[r²SCAN] Sr4Zn (I4/mmm): average volume per atom = 44.7 Å3/atom
[r²SCAN] LaYMg6 (R-3m): magnetic moment per atom = 0.00 Bohr magnetons per atom
[r²SCAN] KAsTeO6 (P-31c), no spin: D_calc = 4.27 g/cc, cohesive energy Ec = 3.96 eV atom⁻¹
[r²SCAN] Ca5YO6 (C2/m): formation enthalpy = -3.17 eV atom⁻¹